Computed values

SevenNet-l3i5 (machine-learned potential) predicts that LaYTa2O8 (space group Cm) (2 + 2 superlattice) has an E_f of -3.2 eV per atom.
DFT-PBEsol predicts that TaIr2 (space group No. 65) has a computed band gap of 0.0 eV.
DFT (r2SCAN) predicts that Ti5Cr (space group No. 189) has a magnetic moment of 0.3 μB per atom.
hybrid DFT (HSE06) predicts that Zr2WAu (space group No. 123) has a computed band gap of 0.0 eV.
DFT-PBEsol gives Y3ZrIr2Rh2 (space group No. 123) (4 + 4 superlattice) (remark: doubtful: differences from other cells or methods may come from unequal k-meshes, smearings or other settings) a N(E) within ~0.4 eV of EF of 0.483 states/eV per atom.
hybrid DFT (HSE06) gives Zn4TeSSe2 (space group I-4) (1 + 1 superlattice) an E_f of -0.8 eV per atom.
hybrid DFT (HSE06) predicts that SrY2Se2S2 (space group P2) (2 + 2 superlattice) has an E_f of -2.3 eV per atom.
MACE-MPA-0 (machine-learned potential) predicts that ReMoB2 (space group No. 13) (2 + 2 superlattice) has a VRH shear modulus G of 150.2 GPa, a Hill Young's modulus EH of 401.0 GPa, a Poisson's ratio νH in the Hill approximation of 0.335, a longitudinal sound velocity vl (polycrystalline) of 6.989 km/s, a shear sound speed (polycrystalline) of 3.486 km/s and a ΘD (elastic) of 536.9 K.
MACE-MPA-0 (machine-learned potential) predicts that WV2Re2Al (space group No. 6) (2 + 2 superlattice) has a VRH shear modulus G of 73.01 GPa, a Hill Young's modulus EH of 199.7 GPa, a Poisson's ratio νH in the Hill approximation of 0.368, a longitudinal sound velocity vl (polycrystalline) of 5.242 km/s, a shear sound speed (polycrystalline) of 2.399 km/s and a ΘD (elastic) of 326.8 K.
DFT-PBEsol gives MnNi4Cu3 (space group No. 123) a N(E) within ~0.4 eV of EF of 1.040 states/eV per atom, a spin polarization near the Fermi level of 17.97 %, a max. atomic spin moment ms of 2.869 Bohr magnetons, a magnetocrystalline anisotropy energy E_MCA (positive favors an easy axis) of -0.007 meV/atom, a magnetocrystalline anisotropy energy density (positive for an easy axis) of -0.096 MJ/m³ and an orbital magnetic moment of the most magnetic element of 0.015 Bohr magnetons.
HSEsol predicts that Sc4Mn2Fe2Si3Ge (space group No. 6) (2 + 2 superlattice) has a N(E) within ~0.4 eV of EF of 0.335 states/eV per atom, a spin polarization near the Fermi level of -38.01 % and a max. atomic spin moment ms of 3.916 Bohr magnetons.
DFT (LDA) gives a free-standing 2D crystal of Sb2S2Te (two layers, parallel, S over Te) a computed band gap of 0.9 eV.